First-principles data

| Formula | Space group | Theory | Mean Au–neighbor distance (9 nearest neighbors) [angstrom] |
|---|---|---|---|
| Au3Ag4In5 | Cm | r2SCAN | 2.908 |